Calculated properties

Within r²SCAN-D4//ωB97X-D3(BJ), the reaction MoClBr<sub>3</sub>(g) → MoClBr<sub>2</sub>(g) + Br(g) (remark: not checked against measurements) is found to have a bond dissociation energy (BDE) at 0 K of 3.11 eV.
Within r²SCAN-D4//ωB97X-D3(BJ), the gas-phase dissociative electron attachment e⁻ + Mo(NtBu)F → Mo(NtBu) + F⁻ (remark: not checked against measurements; a ground state's spin is unsure) is found to have a thermochemical threshold at 0 K of 3.38 eV.
scandium thallium boride (Sc<sub>3</sub>TlB) in #221 (structure optimized with r2SCAN) was studied in LAK, where its areal ballistic conductance for transport normal to the (001) plane equals 0.416 ×10¹⁵ S/m², its areal ballistic conductance for transport normal to the (110) plane equals 0.396 ×10¹⁵ S/m² and its areal ballistic conductance for transport normal to the (111) plane equals 0.391 ×10¹⁵ S/m².
Within DFT-PBEsol, Zr-substituted rutile TiO<sub>2</sub> (1 Zr_Ti per 8-f.u. cell) ((001) film, -2% epitaxial strain, C2/m structure) (remark: not checked against measurements) is found to have a strain energy relative to the unstrained cell of 27.5 meV per formula unit and a mean biaxial stress (negative if compressive) of -7.2 GPa.
The reaction [C2H6N]* + HfCpCl3 → Cl* + [C2H6N]Hf(C5H5)Cl2 (HfCpCl3 = trichloro(cyclopentadienyl)hafnium) at a full inhibitor layer of bis(dimethylamino)dimethylsilane (bound by SiMe2(NMe2)2 → SiC4H12N* + C2H6N*; 1.3 per nm²) on bare W(110) slab (supercell area 1.48 nm², p<sub>gas</sub> = 10 Pa) was studied in transition-state theory on r²SCAN+rVV10 (remark: not checked against measurements; a higher saddle may lie on the way; from a constrained structure, not a true saddle; the separated products may be too high; the top may be a constrained point on the way into the layer; with estimated vibrations), where its log10 of the net rate per site in s⁻¹ at 150 °C, for this reaction in the absence of competing ones equals -18.7, its log10 of the net rate per site in s⁻¹ at 250 °C, for this reaction in the absence of competing ones equals -15.5 and its log10 of the net rate per site in s⁻¹ at 350 °C, for this reaction in the absence of competing ones equals -13.3.
Within rev-vdW-DF2//r²SCAN+rVV10, the reaction O-SiHCl2* + H2O → O-SiHCl(OH)* + HCl (co-reactant's ligand exchange; following O-H* + SiHCl3 → O-SiHCl2* + HCl; the grafted Si is bonded to one O of the surface) on amorphous SiO<sub>2</sub> with 4.1 OH/nm² (1.45 nm² surface cell) (remark: r2SCAN+rVV10 missed its lab check on barriers; one patch of a glass that a learned potential made) is found to have a surface reaction barrier from the adsorbed reactant, E<sub>act</sub> of 0.59 eV, a ΔE<sub>TS</sub> with reactants at infinite separation as reference of 0.07 eV, a reverse activation energy from the adsorbed products of 0.67 eV and a max(E<sub>j</sub> − E<sub>i</sub>) over all states i and later states j of the reaction path, including the desorbed state of 0.59 eV.
the gas-phase ion-pair formation e⁻ + AcOEt → CH3CHOC(O)CH3⁺ + H⁻ + e⁻ (parent molecule: ethyl acetate) was studied in B2GP-PLYP-D3(BJ)//ωB97X-D3(BJ) (remark: not checked against measurements), where its thermochemical threshold at 0 K equals 10.13 eV.
Al(CH<sub>3</sub>)<sub>3</sub>* dissociation into Al(CH<sub>3</sub>)<sub>2</sub>* and CH<sub>3</sub>* on the Al/Ir-terminated IrAl(110) surface was studied in rev-vdW-DF2 (remark: this method missed its lab check; the path may not begin at the reactant's pose; no saddle was found on the path), where its top of the proposed energy profile, with the gas-phase reactant as the zero of energy equals -1.81 eV.
The reaction C4H10O3P* + H2O → BuPO3H2 + OH* at a full inhibitor layer of butylphosphonic acid (bound by BuPO3H2 → PC4H10O3* + ½ H2; 5.7 per nm²) on bare Ru(0001) slab (1.57 nm² supercell) was studied in optB88-vdW//r²SCAN+rVV10 (remark: r2SCAN+rVV10 missed its lab check on layers' densities and losses; a higher saddle may lie on the way; a lower path may exist), where its ΔE‡ relative to the separated reactants equals 1.19 eV.
Within RPBE on rescaled rev-vdW-DF2 geometries, Zn in place of one Rh atom 4.3 Å below the Al/Rh-terminated RhAl(110) surface (remark: the same calculation in rev-vdW-DF2 missed its lab check on pure metals) is found to have a substitution energy E<sub>sub</sub> (Zn on the Rh site, elemental solid reference states) of 2.55 eV.
Within HSE06 on r²SCAN geometries, an O atom (bonded to 3 In and 1 Ga; 2.95 Å from the defect) at an O vacancy (charge 0; the missing O was bonded to 2 In and 1 Zn; nearest metals Zn at 1.6 Å, In at 1.9 Å, In at 1.9 Å, Ga at 3.3 Å and Zn at 3.6 Å) in amorphous InGaZnO<sub>4</sub> cooled from the melt at 3 K/ps (remark: such values missed their lab check; a learned potential made the glass) is found to have a C_Q (e²qQ/h) of ¹⁷O of 1.66 MHz.
An O atom (neighbours Ga at 1.85 Å (which has 4 O), In at 2.08 Å (5 O), In at 2.19 Å (4 O); 3.57 Å from the defect) at an O vacancy (charge 0; the missing O was bonded to 1 In, 1 Ga and 2 Zn; nearest metals Zn at 1.6 Å, In at 1.9 Å, Zn at 2.3 Å, Ga at 2.5 Å and Zn at 3.2 Å) in amorphous indium gallium zinc oxide with an atomic ratio of In:Ga:Zn = 1:1:2 was studied in LAK on r²SCAN geometries (remark: such values missed their lab check; a learned potential made the glass; it may ionize in a larger cell; includes a lasting rearrangement of the glass), where its C_Q (e²qQ/h) of ¹⁷O equals 3.98 MHz and its η (EFG) equals 0.62.